HISS predicts that the (11-20) face of BaMg$_2$Zn$_2$Ge$_2$ (No. 166) (4.5 Å thick film) has a calculated bandgap energy of 0.55 eV.